Simulation summary

Formula	Space group	Case	Method	Remark	Work function [eV]
BaIrRhP2	I-4m2	(100) face, 7.8 Å film	hybrid DFT (HSE06)	doubtful: the cells may differ in a second way, such as a distortion that only some of them made, so their differences needn't come from the stated change	3.88